Calculated properties

full-Heusler MgPd2Sb (110) was studied in BEEF-vdW, on RPBE's structures, where its adsorption energy of O by BEEF-vdW equals 0.49 eV, its adsorption energy of CO by BEEF-vdW equals -0.57 eV and its adsorption energy of O less that of CO by BEEF-vdW equals 1.06 eV.